DFT results

Compound  Symmetry  System  Theory  Remark  Result
monoclinic ZrO$_{2}$  P2$_{1}$/c, #14  N substitutional on O neighboring a Ti substitutional on Zr (NO–TiZr), charge +2, spin 1/2, on the O site with 3 Zr at a mean 2.09 Å, about C1 symmetry, nucleus: Zr with 7 O at 2.02 to 2.29 Å, 3.07 Å from the atom with the most spin  r2SCAN on HSE06 geometries  not checked against measurements; the sign means little, as η is near 1  ⁹¹Zr nuclear quadrupole coupling constant (NQCC) 28.0 MHz
ordered Hf$_{0.5}$Zr$_{0.5}$O$_{2}$  Pc, #7  F substitutional on O neighboring a Sc substitutional on Hf (FO–ScHf), polar orthorhombic phase, Hf and Zr in alternate (001) planes, charge +1, spin 1/2, on the O site with 2 Hf and 1 Zr at a mean 2.11 Å, about C1 symmetry, nucleus: Zr with 7 O at 2.09 to 2.24 Å, 2.16 Å from the atom with the most spin  PBEsol on HSE06 geometries  a lower, rearranged state exists  ⁹¹Zr nuclear quadrupole coupling constant (NQCC) 11.2 MHz; integrated spin magnetization in the atom's Voronoi volume -0.011 electrons